compound  symmetry  case  theory  work function [eV]
RuPdGa2  -  (110) film, about 9 Å thick, with In for the outermost Ga  HSE06 hybrid DFT  4.33
Ba1 Pt3(10-10) surface  R-3m  7.9 Å thick layer  DFT-LDA  3.74